First-principles data

crystal, system, method, Hf-N Wiberg bond order (bond to the leaving group), intrinsic atomic orbital charge on the central Hf [e], intrinsic atomic orbital charge on the leaving N [e]
transition state in the aqueous cleavage of the Hf-N bond of Hf(OH)3-NHHf(OH)3 (a cluster model of the oxidised surface of a nitride of Hf) by OH⁻, "3 further explicit waters, etchant at 1 mol/L, hydrolysis; at this point: Hf-N breaks", ωB97M-V/SMD//B3LYP-D4, 0.06, 1.74, -1.00